First-principles data

compound, symmetry, system, method, remark, result
ZnSc2S4 thiospinel, -, F atom occupying a S lattice site, HSE, -, E(0/+) - E_VBM 1.55 eV; donor ionization energy (0/+) 0.02 eV
pseudowollastonite-type YSiO2N, "C2/c, no. 15", "Al atom occupying a Si lattice site, Wyck. 8f, x/a = 0.2, y/b = 0.21, z/c = 0.12", r2SCAN with HSE06 band edges, "further charges may be stable; By its imaginary polar vibration the perfect crystal would distort at 0 K, and these numbers are for the undistorted form", acceptor ionization energy (-/0) 1.06 eV; E_CBM - E(-/0) 4.71 eV
Mg5Pd2, "P63/mmc, no. 194", zirconium dissolved at low concentration, r²SCAN, it replaces Mg, ΔH_sol at saturation 0.36 eV; relaxation volume ΔV_rel 4.8 Å³ per solute atom
(011) RuP2O7 surface, "P-1, no. 2", "terminated by half a layer of O over P, half a layer of O and 2 O, from the bulk band edges", r²SCAN, -, IP 8.14 eV